r2SCAN+rVV10 predicts that Hf-substituted anatase TiO$_2$ (1 Hf on Ti sites per 8 formula units) (film orientation: (101), biaxial strain: 0%, SG: P$\bar{4}$2m) (remark: not checked against measurements) has an effective coordination number of Hf of 5.9, a largest displacement of Hf from its ideal site of 0.00 Å and a largest displacement of O from its ideal site of 0.11 Å. r2SCAN+rVV10 gives t-Hf$_{0.5}$Zr$_{0.5}$O$_2$ (P42/nmc) with 6.25% N on the anion sites and 3.12% compensating O vacancies (per O site) (σ = 0, single SQS configuration, Hf$_{16}$Zr$_{16}$O$_{58}$N$_4$) an effective coordination number of Hf of 6.6, a mean bond length of Hf of 2.137 Å, an effective coordination number of Zr of 6.8, a mean bond length of Zr of 2.166 Å, an effective coordination number of O of 3.4 and a mean bond length of O of 2.150 Å. r2SCAN+rVV10 predicts that polar orthorhombic (Pca21) HfO2 (clamped to the polar phase's (101) plane at +2% biaxial strain, in its own lowest orientation) has an effective coordination number of Hf of 6.7, a mean bond length of Hf of 2.143 Å, an effective coordination number of O of 3.4 and a mean bond length of O of 2.143 Å. r2SCAN+rVV10 gives polar orthorhombic Hf$_{0.5}$Zr$_{0.5}$O$_2$ (space group Pca2₁) (polar-phase (001) in-plane lattice, ε$_∥$ = +3%, this phase in its lowest-energy epitaxial orientation, single quasirandom Hf$_{16}$Zr$_{16}$O$_{64}$ supercell) an effective coordination number of Hf of 6.5, a mean bond length of Hf of 2.141 Å, an effective coordination number of Zr of 6.5, a mean bond length of Zr of 2.155 Å, an effective coordination number of O of 3.3 and a mean bond length of O of 2.148 Å. r2SCAN+rVV10 gives tetragonal (P42/nmc) HfO2 with uncompensated vacancies on 1.56% of the O sites (clamped to the polar phase's (111) plane at +2% biaxial strain, in its own lowest orientation, Hf32O63 cell) (remark: the tetragonal cell is distorted, and is tetragonal only on average) an effective coordination number of Hf of 6.4, a mean bond length of Hf of 2.127 Å, an effective coordination number of O of 3.3 and a mean bond length of O of 2.128 Å. r2SCAN+rVV10 predicts that tetragonal (P42/nmc) HfO2 with N on 1.56% of the anion sites and F on 1.56% of the anion sites (stress-free, Hf32O62NF cell) has an effective coordination number of Hf of 6.6, a mean bond length of Hf of 2.138 Å, an effective coordination number of O of 3.3, a mean bond length of O of 2.137 Å, an effective coordination number of F of 2.8 and a mean bond length of F of 2.194 Å. r2SCAN+rVV10 gives o-Hf$_{0.5}$Zr$_{0.5}$O$_2$ (Pca2₁, polar) with 1.56% of O sites vacant and uncompensated (σ = 0, single SQS configuration, Hf$_{16}$Zr$_{16}$O$_{63}$) an effective coordination number of Hf of 6.8, a mean bond length of Hf of 2.133 Å, an effective coordination number of Zr of 6.5, a mean bond length of Zr of 2.143 Å, an effective coordination number of O of 3.4 and a mean bond length of O of 2.136 Å. r2SCAN+rVV10 predicts that Ti-site-substituted CaTiO$_3$ in the perovskite structure (3 Hf per 8 f.u.) (SG P1, 1 SQS cell, unstressed) (remark: not checked against measurements) has an effective coordination number of Hf of 6, a largest displacement of Hf from its ideal site of 0.02 Å, a mean bond length of Ti of 1.957 Å, a shortest bond of Ti of 1.872 Å, an effective coordination number of Ti of 5.7 and a largest displacement of Ti from its ideal site of 0.12 Å. r2SCAN+rVV10 predicts that Ti-site-substituted SrTiO$_3$ in the perovskite structure (1 Hf per 4 f.u.) (coherently strained (111) film, biaxial ε$_∥$ = -2%, P1 symmetry) (remark: not checked against measurements; for one orientation of the dopants) has an effective coordination number of Hf of 6, a largest displacement of Hf from its ideal site of 0.01 Å, a mean bond length of Ti of 1.942 Å, a shortest bond of Ti of 1.878 Å, an effective coordination number of Ti of 5.9 and a largest displacement of Ti from its ideal site of 0.08 Å. r2SCAN+rVV10 predicts that the Ruddlesden-Popper phase Ca$_2$HfO$_4$ ((001) epilayer with 0% biaxial strain, Pbca structure) (remark: not checked against measurements) has an effective coordination number of Hf of 6, a largest displacement of Hf from its ideal site of 0.00 Å and a largest displacement of O from its ideal site of 0.60 Å. r2SCAN+rVV10 predicts that o-Hf$_{0.75}$Zr$_{0.25}$O$_2$ (Pca2₁, polar) with 1.56% of O sites vacant and uncompensated (σ = 0, single SQS configuration, Hf$_{24}$Zr$_8$O$_{63}$) has an effective coordination number of Hf of 6.7, a mean bond length of Hf of 2.131 Å, an effective coordination number of Zr of 6.4, a mean bond length of Zr of 2.144 Å, an effective coordination number of O of 3.4 and a mean bond length of O of 2.132 Å. r2SCAN+rVV10 gives HfO$_2$, orthorhombic Pbca, antipolar, V_O site fraction 3.12%, uncompensated (Hf$_{32}$O$_{62}$ supercell in its lowest-energy orientation, clamped to the -2% biaxially strained (111) plane of the polar phase) an effective coordination number of Hf of 6.6, a mean bond length of Hf of 2.117 Å, an effective coordination number of O of 3.4 and a mean bond length of O of 2.115 Å. r2SCAN+rVV10 gives tetragonal (P42/nmc) Hf0.5Zr0.5O2 with S on 3.12% of the anion sites (σ = 0, single SQS configuration, Hf$_{16}$Zr$_{16}$O$_{62}$S$_2$) (remark: the tetragonal cell is distorted, and is tetragonal only on average) an effective coordination number of Hf of 6.3, a mean bond length of Hf of 2.128 Å, an effective coordination number of Zr of 6.2, a mean bond length of Zr of 2.147 Å, an effective coordination number of O of 3.2 and a mean bond length of O of 2.135 Å. r2SCAN+rVV10 gives perovskite-type CaHfO$_3$ (film orientation: (001), biaxial strain: +3%, SG: P21/m) (remark: not checked against measurements) an effective coordination number of Hf of 5.9, a largest displacement of Hf from its ideal site of 0.00 Å and a largest displacement of O from its ideal site of 0.63 Å. r2SCAN+rVV10 gives o-Hf$_{0.75}$Zr$_{0.25}$O$_2$ (Pca2₁, polar) with 6.25% of O sites vacant and uncompensated (σ = 0, single SQS configuration, Hf$_{24}$Zr$_8$O$_{60}$) an effective coordination number of Hf of 6.5, a mean bond length of Hf of 2.128 Å, an effective coordination number of Zr of 5.7, a mean bond length of Zr of 2.139 Å, an effective coordination number of O of 3.4 and a mean bond length of O of 2.129 Å. r2SCAN+rVV10 predicts that the Ruddlesden-Popper phase Sr$_3$Hf$_2$O$_7$ (stress-free, space group Cmc21) (remark: not checked against measurements) has an effective coordination number of Hf of 6, a largest displacement of Hf from its ideal site of 0.07 Å and a largest displacement of O from its ideal site of 0.41 Å. r2SCAN+rVV10 gives perovskite-type SrHfO$_3$ with 2 Y on the Hf sublattice and 1 vacancy on the O sublattice per 8 formula units (most stable configuration found, stress-free, Pm symmetry) (remark: not checked against measurements) an effective coordination number of Hf of 6, a largest displacement of Hf from its ideal site of 0.04 Å, a mean bond length of Y of 2.161 Å, a shortest bond of Y of 2.058 Å, an effective coordination number of Y of 4.9 and a largest displacement of Y from its ideal site of 0.11 Å. r2SCAN+rVV10 predicts that the Ruddlesden-Popper phase Ba$_2$HfO$_4$ (film orientation: (001), biaxial strain: 0%, SG: I4/mmm) (remark: not checked against measurements) has an effective coordination number of Hf of 6, a largest displacement of Hf from its ideal site of 0.00 Å and a largest displacement of O from its ideal site of 0.02 Å. r2SCAN+rVV10 gives the Ruddlesden-Popper phase Ca$_3$Hf$_2$O$_7$ ((001) film at 0% biaxial strain, space group Cmc21) (remark: not checked against measurements) an effective coordination number of Hf of 6, a largest displacement of Hf from its ideal site of 0.12 Å and a largest displacement of O from its ideal site of 0.67 Å. r2SCAN+rVV10 gives polar orthorhombic (Pca21) Hf0.5Zr0.5O2 with uncompensated vacancies on 3.12% of the O sites ((111) film at +2% biaxial strain, one quasi-random Hf16Zr16O62 cell) an effective coordination number of Hf of 6.6, a mean bond length of Hf of 2.143 Å, an effective coordination number of Zr of 6.3, a mean bond length of Zr of 2.150 Å, an effective coordination number of O of 3.4 and a mean bond length of O of 2.146 Å. r2SCAN+rVV10 gives TiO$_2$ in the rutile structure with Hf occupying 3 of the Ti sites in 8 formula units (one quasi-random cell, stress-free, space group Imm2) (remark: not checked against measurements) an effective coordination number of Hf of 6, a largest displacement of Hf from its ideal site of 0.06 Å and a largest displacement of O from its ideal site of 0.13 Å. r2SCAN+rVV10 predicts that polar orthorhombic (Pca21) HfO2 with N on 3.12% of the anion sites and compensating vacancies on 1.56% of the O sites ((111) film at 0% biaxial strain, Hf32O61N2 cell) has an effective coordination number of Hf of 6.7, a mean bond length of Hf of 2.132 Å, an effective coordination number of O of 3.4, a mean bond length of O of 2.131 Å, an effective coordination number of N of 3.8 and a mean bond length of N of 2.120 Å. r2SCAN+rVV10 predicts that o-HfO$_2$ (Pca2₁, polar) with 3.12% of O sites vacant and uncompensated (fully relaxed Hf$_{32}$O$_{62}$ supercell) has an effective coordination number of Hf of 6.6, a mean bond length of Hf of 2.129 Å, an effective coordination number of O of 3.4 and a mean bond length of O of 2.127 Å. r2SCAN+rVV10 gives a perovskite (SrHfO$_3$)_8 cell with Y occupying 1 and Ta occupying 1 of the Hf positions (lowest in energy of the arrangements tried, relaxed to σ$_{ij}$ = 0, P$\bar{1}$ space group) (remark: not checked against measurements) an effective coordination number of Hf of 6, a largest displacement of Hf from its ideal site of 0.00 Å, a mean bond length of Ta of 1.997 Å, a shortest bond of Ta of 1.952 Å, an effective coordination number of Ta of 5.9 and a largest displacement of Ta from its ideal site of 0.00 Å.